rhodium (Rh) (Fm-3m), ruthenium impurity atom on the (111) facet, surface: vicinal (332) (unreconstructed), step: B (close-packed, triangular microfacet), terrace width: 12.3 Å, line density: 1 Ru/8.0 Å of step, site: substitutional Ru_Rh (top layer, mid-terrace) by PBEsol => height relative to the unrelaxed terrace -0.11 Å, minimum Ru-Rh distance 2.57 Å
Cu (Fm-3m), solute Co on the (100) surface, unreconstructed, with the step along [011], on the vicinal (9 -1 1) surface with terraces 11.4 Å wide, one Co per 7.6 Å of step, with Co as an adatom on the terrace by PBEsol => height relative to the unrelaxed terrace 1.43 Å, minimum Co-Cu distance 2.33 Å
ruthenium aluminide (RuAl) (Pm-3m), atomic fluorine adsorbed on the (110) surface, vicinal (5 4 -1), unreconstructed, [1-11] step direction, terrace width 10.9 Å, F in the middle of the terrace (1 Al + 1 Ru of the terrace), 10.3 Å of step per F by PBEsol => height above the unrelaxed terrace, the lower of its 2 distinct values 1.56 Å, adsorbate height above the unrelaxed terrace (higher of 2 distinct values) 1.57 Å, shorter of the 2 distinct F–Al nearest-neighbour distances 1.78 Å, shortest F-Al interatomic distance, higher of 2 distinct values 1.79 Å